Formula  Symmetry  Method  Result
Cs2NaGaCl6  P-3m1  r2SCAN+rVV10 shifted to the HSE06 gap  n⊥c (λ = 589 nm) 1.73; RI at 589 nm (along c) 1.72
Ti₂VSe₄  C2/m  DFT (r2SCAN)  maximum spin moment within an atomic sphere 2.23 μ_B
Cs₂PbS₂  P2₁/c  r2SCAN+rVV10  me* 1.10 mₑ
Zr3Fe2Ga4  C2/m  DFT (r2SCAN)  number of 4p electrons per gallium atom in filled states 2.4; centroid of the occupied Ga 4p PDOS (EF = 0) -2.76 eV